First-principles data

We ran rev-vdW-DF2 on the dissociation Rh(CH₂CHCH₂)(CO)₂* → Rh(CO)₂* + CH₂CHCH₂* on the Si-terminated RhSi(011) surface (MnP structure, axis setting b < a < c) precovered with 12.6 Si atoms per nm² (1.58 nm² cell) (remark: the search may have missed a lower arrangement of the layer) and found that its dTS(Rh-C), breaking bond is 3.33 Å, its magnitude of the imaginary vibrational wavenumber at the saddle point, slab kept rigid is 63 cm-1, its net adsorbate charge at the transition state from Bader analysis is -1.01 e and its zero-point energy contribution to the forward activation barrier is -0.03 eV.

We ran r2SCAN meta-GGA on Hf on Al's site next to O on N's site in wurtzite AlN [P63mc] (charge -2) (remark: such values missed their lab check) and found that its initial-state N 1s core-level binding-energy shift relative to the perfect crystal, averaged over 2 atoms 3.7 Å from the defect center is -1.10 eV and its N 1s binding energy shift relative to defect-free bulk in the initial-state approximation (single atom 3.8 Å from the defect centre) is -0.89 eV.

We ran rev-vdW-DF2//r²SCAN+rVV10 on the reaction SiH3CH3(g) → SiH2CH3* + H* (dissociative adsorption; SiH2CH3 goes to the Ge atom and H to the Si atom) at the two atoms of one dimer (bare Si and bare Ge) on clean Si0.5Ge0.5(001)-2×1, strained to the lattice of Si (−2.0%) (2.36 nm² cell) (remark: r2SCAN+rVV10 missed its lab check on barriers; one random arrangement of the alloy) and found that its activation barrier relative to the adsorbed state is 0.49 eV, its ETS relative to separated reactants is -0.08 eV, its reverse barrier is 1.51 eV and its Ea,overall (largest energy increase from any state to a later one) is 0.49 eV.

We ran HSE06 (relaxed in HSE06) on O interstitial in amorphous In-Ga-O (In:Ga = 1:1) (at a site where it rests at charge 0 as a peroxide ion, with O bonded to Ga at 1.91 Å, In at 2.38 Å, and O bonded to In at 2.12 Å, In at 2.13 Å) (remark: a learned potential made the glass; not checked against measurements, and a related check on crystals missed; one site in one model) and found that its trap depth Ec − Et (0/−) is 0.34 eV, its trap depth Ec − Et (−/2−) is 1.12 eV, its trap level Et − Ev (0/2−) is 1.91 eV, its trap level Et − Ev (0/−) is 2.30 eV and its trap level Et − Ev (−/2−) is 1.53 eV.

We ran r²SCAN+rVV10//rev-vdW-DF2 on the reaction Ir(CH2CHCH2)3* → Ir(CH2CHCH2)2(CH2CCH2)* + H* on Ir(111) precovered with 1.9 CH2CHCH2 per nm² (1.61 nm² cell) (remark: the same calculation in rev-vdW-DF2 missed its lab check on clean surfaces' barriers; it binds differently on the clean surface) and found that its transition-state destabilization relative to the clean surface, both energies referenced to the gas (positive = less stable) is 0.28 eV.

We ran r2SCAN meta-GGA on a free-standing 1.12 nm thick (101) film of CuAl2 [I4/mcm] (18 atomic layers, both faces Al-terminated and cut 0.34 Å above the next Cu layer, with 4.3 H atoms/nm² adsorbed in an ordered layer on the top face, 300 K, current along [1-1-1], by projection on atomic spheres) and found that its G_layer/G_total (ballistic, layer 6 from the top, Al) is 3.6 %, its G_layer/G_total (ballistic, layer 7 from the top, Al) is 3.8 %, its G_layer/G_total (ballistic, layer 8 from the top, Cu) is 10.3 %, its G_layer/G_total (ballistic, layer 9 from the top, Al) is 4.4 %, its G_layer/G_total (ballistic, layer 10 from the top, Al) is 4.4 % and its G_layer/G_total (ballistic, layer 11 from the top, Cu) is 10.2 %.

We ran TASK on r²SCAN geometries on the P63mc phase of GaN incorporating 1.2×10²¹ Sc atoms per cm³ in place of 2.78% of its Ga atoms (periodic array of neutral dopants, at the undoped r2SCAN lattice, no spin-orbit coupling) (remark: not checked against measurements) and found that its ΔEV on doping (host-core aligned) is -0.053 eV, its spectral weight retained by the valence band edge is 97 %, its scandium character of the valence band edge is 0.8 %, its doping-induced conduction band edge shift (aligned at the host cores) is 0.062 eV, its unfolded weight at the conduction band edge Ec is 98 % and its Sc contribution to the conduction band minimum is 0.4 %.

When reacted CF2 (split into CF (on Hf and O) and F (on Hf)) on clean monoclinic HfO₂(1̄11) slab (coverage 0.76 per nm²) is calculated with r²SCAN on r²SCAN+rVV10 geometries (remark: other products may be lower), the adsorbate-induced vacuum level shift relative to the adsorbate-free surface is 0.44 eV.

We ran r²SCAN with half a core hole on an O atom (neighbours Zn at 1.97 Å (which has 4 O), In at 2.04 Å (6 O), In at 2.09 Å (5 O)) in amorphous indium gallium zinc oxide with an atomic ratio of In:Ga:Zn = 2:1:2 (defect-free, quenched sample 6, 1 eV broadening, energy scale calibrated to ZnO's measured peak) (remark: not checked against measurements; a learned potential made the glass) and found that its maximum cross-section σ_max of the 1st of 2 O K-edge absorption peaks is 1.00 Mb and its σ_abs at O K-edge peak 2 of 2 is 1.01 Mb.

When cleavage along a (100) plane doped with Al at Mo sites in Mo [Im3̄m, no. 229] (2.52 Al per nm² or 1 per 4 primitive cells of the plane, neutral cell, cut between atomic planes 1.58 Å apart, with Al on the relaxed surface after cleaving) is calculated with r2SCAN meta-GGA (remark: r2SCAN probably overstates the clean faces' magnetism), the Bader charge on Al is 0.42 e, the shortest aluminum-molybdenum distance is 2.72 Å and the z(Al) − z(topmost host atom) is 0.17 Å.

When a vanadium dopant on a Si site neighboring a Cl dopant on a C site in 4H-SiC (4H polytype, charge -1, spin 3/2, on the hexagonal site of C and the hexagonal site of Si, about Cs symmetry) is calculated with HSE06 hybrid DFT, the total carbon spin population is 0.19 electrons, the total chlorine spin population is 0.09 electrons, the total silicon spin population is 0.36 electrons and the total vanadium spin population is 2.36 electrons.

When Si₃H₈* → SiH₃SiH₂* + SiH₃* on Br-precovered, Si-terminated TaSi₂(101̄2) (7.9 Br/nm²) (1.53 nm² cell) is calculated with harmonic transition-state theory on rev-vdW-DF2 (remark: this method missed its lab check on clean surfaces' barriers; the layer has a lower arrangement that the search missed; the surface itself rearranges; the layer rearranges into a higher form than its reference, and a lower one may exist; may include a further rebuilding of the surface; only an estimate, as no saddle converged), the log10(reaction probability per collision from the gas) at 300 °C, site blocking by the layer ignored is -26.0.

We ran PBE0-D3(BJ)/SMD//B3LYP-D4 on Si–Si cleavage through NH₃-assisted water attack on SiHF₂-SiH₃ (a molecular model of silicon) in aqueous solution (3 further explicit waters, etchant at 1 mol/L, associative path) (remark: this method missed its lab check) and found that its overall free-energy barrier ΔG‡ (25 °C, largest climb from the reactants or any earlier minimum) is 52.8 kJ mol⁻¹ and its log10 of the per-bond transition state theory rate in s⁻¹ at 25 °C in 1 M etchant is 3.5.

When the reaction ZrCpCl3* → Zr(cyclo[CCHCHCHCH])Cl3* + H* on Al-terminated D023-ZrAl3(110) is calculated with harmonic transition-state theory on rev-vdW-DF2 (remark: this method missed its lab check on barriers; further bonds break past the saddle), the decadic logarithm of the forward rate coefficient in s⁻¹ at 200 °C is 4.7, the decadic logarithm of the forward rate coefficient in s⁻¹ at 300 °C is 6.0, the decadic logarithm of the forward rate coefficient in s⁻¹ at 400 °C is 7.0, the log10(k_rev/s⁻¹) at 300 °C, per site at unit coverages is 3.1 and the log10 of the reaction probability per gas-surface collision at 300 °C is 0.0.

When the gas-phase protolysis NiCp(NO) + N2H4 → Ni(NH2NH)(NO) + CpH is calculated with PBE0-D3(BJ)//ωB97X-D3(BJ) (remark: the same calculation in ωB97M-V missed its lab check on activation energies; the saddle lies below the separated products; spin-contaminated), the activation enthalpy ΔH‡ at 298 K for the singlet pathway from isolated reactants is 120.5 kJ mol⁻¹.

When an orthorhombic (Pca2_1) Hf₀.₅Zr₀.₅O₂(001) ferroelectric capacitor with Mo(110) electrodes at zero bias (8 cation planes thick, ordered alloy, bcc Mo strained to fit the film, abrupt single-domain model, polarization counted from cubic fluorite, with Pt in place of the metal of the electrode's first plane at its top interface, polarized toward the top interface) is calculated with RPBE on r²SCAN+rVV10 geometries (remark: the same calculation in HSE06 missed its lab check; an electrode reconstructed), the electron barrier Φe at the interface with negative bound polarization charge is 1.63 eV, the electron barrier height for polarization directed toward the interface is 2.94 eV, the Φp (P pointing away from the interface) is 2.58 eV and the hole barrier height for polarization directed toward the interface is 1.26 eV.

We ran r2SCAN meta-GGA on the recoil ejection of N from the surface of β-Si3N4(0001) with 6.0 NH2 and 6.0 NH per nm² (kick along the outward normal to the N atom, which has 3 N-Si bonds to the surface and lies 2.10 Å below the highest atom, 1.50 nm² cell at 0 K) and found that its ⟨d(N-Si)⟩ to the surface before the kick is 1.73 Å, its Bader charge on the kicked N atom before the kick is -2.31 e and its mean Bader charge on the bonded Si neighbors before the kick is 3.08 e.

When an In atom (bonded to 5 O; 3.39 Å from the defect) at an O vacancy holding one H (charge -1; as H on metal; the missing O was bonded to 3 In; nearest metals In at 1.7 Å, In at 1.9 Å, In at 2.2 Å, In at 3.3 Å and In at 3.7 Å) in In₂O₃ in the amorphous phase is calculated with r2SCAN meta-GGA (remark: not checked against measurements; a learned potential made the glass; the structure isn't a minimum in HSE06; it may ionize in a larger cell; metals trap two of the electrons, and in HSE06 such forms are almost never as stable as charge +1; without the cell's charged background, about 0.2 eV higher per unit of positive charge; with the core hole its sign may differ), the initial-state contribution to the In 1s binding energy shift from the average over In atoms in the defect-free film is -0.06 eV and the In 1s BE shift (initial state only, same atom, defective minus pristine) is 0.17 eV.

We ran r²SCAN on HSE06 geometries on a Be dopant on a Ga site neighboring a B dopant on a Ga site in wurtzite GaN (charge 0, spin 1/2, about Cs symmetry, nucleus: Ga with 4 N at 1.94 to 2.00 Å, 2.81 Å from the atom with the most spin) and found that its ⁶⁹Ga quadrupolar coupling constant CQ is -7.46 MHz and its spin density integrated over the atom's Voronoi cell is -0.003 electrons.

We ran ωB97M-V//ωB97X-D3(BJ) on the gas-phase reaction WF₅(NiPr₂)⁻ → WF₄(NiPr₂)⁻ + F (remark: not checked against measurements) and found that its dissociation energy (T = 0 K) is 5.47 eV.

We ran HSE06 hybrid DFT on a P dopant on a Si site neighboring an Al dopant on a Si site in hafnon (HfSiO₄) (charge +1, spin 1/2, about Cs symmetry, nucleus: P with 4 O at 1.54 Å, part of the defect, 5.23 Å from the atom with the most spin) (remark: the isotropic part lacks core polarization) and found that its A_iso(³¹P) is -0.04 MHz and its ³¹P anisotropic hyperfine coupling constant b (A∥ = a + 2b) is 0.21 MHz.

When the electrode reaction [Cu(C₅H₈NO₂)(H₂O)₄]⁺ + e⁻ ⇄ [Cu(C₅H₈NO₂)(H₂O)] + 3H₂O (aqueous) (ligand, in any protonation state: L-prolinate) is calculated with ωB97M-V/SMD//B3LYP-D4 with no outer waters and a literature proton hydration energy (remark: this method missed its lab check; the method's mean absolute error on like measurements is 0.49 V), the standard-state reduction potential referenced to SHE is 0.28 V.

When CoSi [P2₁3, no. 198] (B20 structure, in tension along [100], other stresses relaxed) is calculated with RPBE (remark: not checked against measurements), the engineering strain at the peak of the tensile stress–strain curve is 25 %.

When the reaction Bi (adatom) + Si (top layer) → Bi (top layer) + Si (adatom) (an adatom's exchange into the top layer) on clean Si(001)-2×1 (2.36 nm² cell) is calculated with r²SCAN+rVV10, the zero-point correction to the activation barrier is -0.04 eV and the zero-point energy correction to the reaction energy is -0.01 eV.